Computed values

PBE0-D3(BJ)//ωB97X-D3(BJ) run on gaseous Rh(iPr-amd)⁺, doublet, cation of: (N,N'-diisopropylacetamidinato)rhodium finished: quartet-state electronic energy with respect to the doublet state = 0.45 eV
PBE0-D3(BJ)//ωB97X-D3(BJ) run on gaseous IrBr4, name: iridium tetrabromide (remark: a ground state's spin is unsure) finished: quartet-state electronic energy with respect to the doublet state = 0.00 eV
B2GP-PLYP-D3(BJ)//ωB97X-D3(BJ) run on gaseous PdF4⁺, doublet, in loosely held pieces, cation of: palladium tetrafluoride (remark: a ground state's spin is unsure) finished: quartet-state electronic energy with respect to the doublet state = 0.80 eV
r2SCAN-D4//ωB97X-D3(BJ) run on gaseous Mo(C2H4)(CO)3⁺, doublet, cation of: tricarbonyl(ethylene)molybdenum finished: quartet-state electronic energy with respect to the doublet state = 0.48 eV
PBE0-D3(BJ)//ωB97X-D3(BJ) run on gaseous Mo(C4H6)(CO)⁻, doublet, anion of: (butadiene)(carbonyl)molybdenum (remark: a ground state's spin is unsure) finished: quartet-state electronic energy with respect to the doublet state = 0.11 eV
ωB97M-V//ωB97X-D3(BJ) run on gaseous Ru(MeCp)(NH2)⁻, doublet, anion of: amido(methylcyclopentadienyl)ruthenium finished: quartet-state electronic energy with respect to the doublet state = 0.51 eV
PBE0-D3(BJ)//ωB97X-D3(BJ) run on gaseous RuF3Cl⁺, doublet, cation of: chlorotrifluororuthenium (remark: a ground state's spin is unsure) finished: quartet-state electronic energy with respect to the doublet state = 0.08 eV
B2GP-PLYP-D3(BJ)//ωB97X-D3(BJ) run on gaseous TiMe2⁻, doublet, anion of: dimethyltitanium finished: quartet-state electronic energy with respect to the doublet state = 0.17 eV
ωB97M-V//ωB97X-D3(BJ) run on gaseous RuCl3Br⁺, doublet, cation of: bromotrichlororuthenium finished: quartet-state electronic energy with respect to the doublet state = 0.33 eV
B2GP-PLYP-D3(BJ)//ωB97X-D3(BJ) run on gaseous TaMe3⁻, doublet, anion of: trimethyltantalum (remark: a ground state's spin is unsure; spin-contaminated) finished: quartet-state electronic energy with respect to the doublet state = 0.10 eV